Computed values

Co, (0001) film, about 14 Å thick, with Rh for the outermost Co by GGA-PBE → mean NN distance 2.481 Å, thickness d from the bottommost to the topmost atom 12.34 Å, shortest interatomic distance between a substituted site and the remainder of the film 2.578 Å
gray antimony (Sb), (11-20) facet, film 13.1 angstroms in thickness by GGA-PBE → mean NN distance 2.883 Å, distance between the top and bottom atomic planes of the slab 10.72 Å, min. internuclear distance 2.854 Å
Ta2WS6 [Cm], sheet, 1 layer by PBE+D3(BJ) → mean NN distance 2.433 Å, thickness d from the bottommost to the topmost atom 3.126 Å, lattice parameter a 5.659 Å
monoclinic Hf₂ZrSe₄Te₂ [C2/m, No. 12], two-dimensional structure, 1L by PBE+D3(BJ) → mean NN distance 2.713 Å, thickness d from the bottommost to the topmost atom 3.645 Å, lattice parameter a 3.792 Å, b-axis length 19.76 Å
IrV, film with its surfaces parallel to the (110) planes, thickness ≈ 8 Å, Al substituted for the outermost Ir by GGA-PBEsol → mean NN distance 2.566 Å, thickness d from the bottommost to the topmost atom 5.856 Å, shortest interatomic distance between a substituted site and the remainder of the film 2.657 Å
Bi2Te2Se [R-3m], sheet, 1 layer by PBE+D3(BJ) → mean NN distance 3.049 Å, thickness d from the bottommost to the topmost atom 7.278 Å, lattice parameter a 4.265 Å
trigonal Ga₂AlSb₃ [P3m1, No. 156], (11-20) facet, film 8.8 angstroms in thickness by GGA-PBE → mean NN distance 2.682 Å, distance between the top and bottom atomic planes of the slab 7.222 Å, min. internuclear distance 2.667 Å
monoclinic RuCoSi₄ [C2/m, No. 12], (110) facet, film 10.7 angstroms in thickness by GGA-PBEsol → mean NN distance 2.293 Å, distance between the top and bottom atomic planes of the slab 9.818 Å, min. internuclear distance 2.188 Å
orthorhombic copper monosulfide, (001) facet, film 21.9 angstroms in thickness by GGA-PBE → mean NN distance 2.210 Å, distance between the top and bottom atomic planes of the slab 19.09 Å, min. internuclear distance 2.113 Å
indium(III) antimonide-I, (110) facet, film 9.1 angstroms in thickness by LDA → mean NN distance 2.788 Å, distance between the top and bottom atomic planes of the slab 7.481 Å, min. internuclear distance 2.776 Å
cubic dititanium carbide, (001) facet, film 8.5 angstroms in thickness by GGA-PBEsol → mean NN distance 2.071 Å, distance between the top and bottom atomic planes of the slab 6.569 Å, min. internuclear distance 2.061 Å
titania(B) [C2/m, No. 12], (100) facet, film 11.8 angstroms in thickness by GGA-PBE → mean NN distance 1.851 Å, distance between the top and bottom atomic planes of the slab 10.17 Å, min. internuclear distance 1.733 Å
In2MoO6 [P42/mnm], (001) surface, 14.4 Å film by GGA-PBE → mean NN distance 1.976 Å, distance between the top and bottom atomic planes of the slab 12.50 Å, min. internuclear distance 1.891 Å
MgZn3S4 [Pmn21], (100) surface, 5.7 Å film by GGA-PBEsol → mean NN distance 2.282 Å, distance between the top and bottom atomic planes of the slab 4.212 Å, min. internuclear distance 2.234 Å
MnP-type platinum silicide, (010) facet, film 9.0 angstroms in thickness by GGA-PBEsol → mean NN distance 2.379 Å, distance between the top and bottom atomic planes of the slab 7.187 Å, min. internuclear distance 2.336 Å
fcc copper, (111) facet, film 16.5 angstroms in thickness by GGA-PBEsol → mean NN distance 2.511 Å, distance between the top and bottom atomic planes of the slab 14.35 Å, min. internuclear distance 2.506 Å